Computed values

Q: What does r2SCAN meta-GGA give for CuCo3Sn2S8 (Imm2)?
A: The first-neighbor distance r(Cu–S) is 2.28 angstrom, the first-neighbor distance r(Co–S) is 2.29 angstrom and the first-neighbor distance r(Sn–S) is 2.51 angstrom.

Task: estimate the r2SCAN+U result for Tl2HgNpI6 (R3).
Answer: first-neighbor distance r(Np–I) 3.00 angstrom, first-neighbor distance r(Tl–I) 3.50 angstrom and first-neighbor distance r(Tl–Hg) 3.63 angstrom

Q: What does r2SCAN meta-GGA give for Ni2InAs (Pbcm)?
A: The first-neighbor distance r(Ni–As) is 2.34 angstrom and the first-neighbor distance r(Ni–In) is 2.63 angstrom.

Task: estimate the r2SCAN meta-GGA result for Sc5ZnIn3 (P63/mcm).
Answer: first-neighbor distance r(Sc–Zn) 2.83 angstrom, first-neighbor distance r(Sc–In) 2.93 angstrom and Sc–Sc nearest-neighbor distance 3.11 angstrom

Task: estimate the r2SCAN meta-GGA result for Am2Ge2O7 (Fd-3m).
Answer: first-neighbor distance r(Ge–O) 1.93 angstrom and first-neighbor distance r(Am–O) 2.19 angstrom

Q: What does r2SCAN+rVV10 give for Tl3InO3 (P2_1/m)?
A: The first-neighbor distance r(In–O) is 2.14 angstrom and the first-neighbor distance r(Tl–O) is 2.39 angstrom.

Q: What does r2SCAN meta-GGA give for Ti2CuSi2 (C2/m)?
A: The first-neighbor distance r(Cu–Si) is 2.25 angstrom and the first-neighbor distance r(Ti–Si) is 2.60 angstrom.

Q: What does r2SCAN+rVV10 give for C22H24N4O4Zn (P-1)?
A: The first-neighbor distance r(H–C) is 1.08 angstrom, the first-neighbor distance r(C–O) is 1.27 angstrom, the first-neighbor distance r(N–C) is 1.29 angstrom, the C–C nearest-neighbor distance is 1.38 angstrom and the first-neighbor distance r(Zn–O) is 2.05 angstrom.

Q: What does r2SCAN meta-GGA give for TBCCO-2201 (Tl2Ba2CuO6) (I4/mmm)?
A: The first-neighbor distance r(Cu–O) is 1.93 angstrom, the first-neighbor distance r(Tl–O) is 1.99 angstrom and the first-neighbor distance r(Ba–O) is 2.71 angstrom.

Q: What does r2SCAN meta-GGA give for Ti2NiPtSn2 (Pm)?
A: The first-neighbor distance r(Ti–Ni) is 2.53 angstrom, the first-neighbor distance r(Ni–Sn) is 2.55 angstrom, the first-neighbor distance r(Ti–Pt) is 2.62 angstrom and the first-neighbor distance r(Pt–Sn) is 2.65 angstrom.

Q: What does r2SCAN meta-GGA give for CeNiPH2 (P63/mmc)?
A: The first-neighbor distance r(Ni–H) is 1.57 angstrom, the first-neighbor distance r(Ni–P) is 2.32 angstrom and the first-neighbor distance r(Ce–H) is 2.38 angstrom.

Task: estimate the r2SCAN meta-GGA result for Pd3Cu2Au4 (C2/m).
Answer: first-neighbor distance r(Pd–Au) 2.74 angstrom and first-neighbor distance r(Cu–Au) 2.75 angstrom

Task: estimate the r2SCAN meta-GGA result for LuOsH5 (Cmcm).
Answer: first-neighbor distance r(Os–H) 1.68 angstrom and first-neighbor distance r(Lu–H) 2.22 angstrom

Q: What does r2SCAN+rVV10 give for ordered Rb2Sn0.5Ge0.5Se3 (P1)?
A: The first-neighbor distance r(Ge–Se) is 2.30 angstrom, the first-neighbor distance r(Sn–Se) is 2.47 angstrom and the first-neighbor distance r(Rb–Se) is 3.35 angstrom.

Q: What does r2SCAN+rVV10 give for La8GeSe3S4 (R-3m)?
A: The first-neighbor distance r(La–S) is 2.94 angstrom, the first-neighbor distance r(La–Ge) is 3.01 angstrom and the first-neighbor distance r(La–Se) is 3.06 angstrom.

Q: What does r2SCAN meta-GGA give for Sr9Ge3N2 (P-3m1)?
A: The first-neighbor distance r(Sr–N) is 2.44 angstrom and the first-neighbor distance r(Sr–Ge) is 3.63 angstrom.

Task: estimate the r2SCAN+rVV10 result for RbAg2TaCl8 (P-1).
Answer: first-neighbor distance r(Ta–Cl) 2.35 angstrom, first-neighbor distance r(Ag–Cl) 2.52 angstrom and first-neighbor distance r(Rb–Cl) 3.23 angstrom

Q: What does r2SCAN+rVV10 give for La6AgTe5 (C2/m)?
A: The first-neighbor distance r(Ag–La) is 3.15 angstrom and the first-neighbor distance r(La–Te) is 3.22 angstrom.

Q: What does r2SCAN meta-GGA give for C15 GdNi2?
A: The Ni–Ni nearest-neighbor distance is 2.53 angstrom and the first-neighbor distance r(Gd–Ni) is 2.96 angstrom.

Q: What does r2SCAN meta-GGA give for Sc6SnP2S3 (C2/m)?
A: The first-neighbor distance r(Sc–S) is 2.58 angstrom, the first-neighbor distance r(Sc–P) is 2.60 angstrom and the first-neighbor distance r(Sc–Sn) is 2.80 angstrom.

Q: What does r2SCAN meta-GGA give for Mg3Rh4Ge (I4/mmm)?
A: The first-neighbor distance r(Mg–Rh) is 2.60 angstrom and the first-neighbor distance r(Rh–Ge) is 2.60 angstrom.

Q: What does r2SCAN+rVV10 give for Cs4HgSb2 (R-3m)?
A: The first-neighbor distance r(Hg–Sb) is 2.66 angstrom, the first-neighbor distance r(Cs–Sb) is 3.78 angstrom and the first-neighbor distance r(Cs–Hg) is 3.94 angstrom.

Q: What does r2SCAN+rVV10 give for CsNaTlBr3 (P2_1/m)?
A: The first-neighbor distance r(Na–Br) is 2.83 angstrom, the first-neighbor distance r(Tl–Br) is 3.31 angstrom and the first-neighbor distance r(Cs–Br) is 3.58 angstrom.

Q: What does r2SCAN meta-GGA give for Ba3Sr3Ca (C2/m)?
A: The first-neighbor distance r(Sr–Ca) is 3.95 angstrom and the first-neighbor distance r(Ba–Ca) is 4.02 angstrom.

Q: What does r2SCAN meta-GGA give for InBO2 (P4_1)?
A: The first-neighbor distance r(B–O) is 1.35 angstrom and the first-neighbor distance r(In–O) is 2.30 angstrom.

Q: What does r2SCAN+rVV10 give for Rb3AgSe4 (Immm)?
A: The Se–Se nearest-neighbor distance is 2.44 angstrom, the first-neighbor distance r(Ag–Se) is 2.70 angstrom and the first-neighbor distance r(Rb–Se) is 3.42 angstrom.

Q: What does r2SCAN meta-GGA give for V6GaSb (Pm-3)?
A: The V–V nearest-neighbor distance is 2.34 angstrom, the first-neighbor distance r(V–Ga) is 2.69 angstrom and the first-neighbor distance r(V–Sb) is 2.73 angstrom.

Task: estimate the r2SCAN+rVV10 result for Ca2MgBi2 (P2_1/c).
Answer: first-neighbor distance r(Mg–Bi) 2.82 angstrom and first-neighbor distance r(Ca–Bi) 3.20 angstrom

Q: What does r2SCAN meta-GGA give for Li3DyP2 (P-3m1)?
A: The first-neighbor distance r(Li–P) is 2.46 angstrom, the Li–Li nearest-neighbor distance is 2.56 angstrom and the first-neighbor distance r(Dy–P) is 2.89 angstrom.

Task: estimate the r2SCAN+rVV10 result for MnV2S6 (C2/m).
Answer: first-neighbor distance r(Mn–S) 2.32 angstrom and first-neighbor distance r(V–S) 2.32 angstrom

Task: estimate the r2SCAN meta-GGA result for Zr5Fe2Pd (I4/mcm).
Answer: first-neighbor distance r(Zr–Fe) 2.67 angstrom and first-neighbor distance r(Zr–Pd) 2.79 angstrom

Q: What does r2SCAN meta-GGA give for RbLiRuO4 (P6_3)?
A: The first-neighbor distance r(Ru–O) is 1.77 angstrom, the first-neighbor distance r(Li–O) is 1.92 angstrom and the first-neighbor distance r(Rb–O) is 2.95 angstrom.